DFT results

At the PBEsol on rescaled r2SCAN geometries level, helium in an interstitial position (He_i) in Ni2Si in Pnma (at 1 bar He, assuming no compound formation) (remark: not checked against measurements) shows a log10 of the helium solubility (atoms per host atom) at 100 °C of -71.5, a log10 of the helium solubility (atoms per host atom) at 400 °C of -42.7 and a log10 of the helium solubility (atoms per host atom) at 800 °C of -29.4.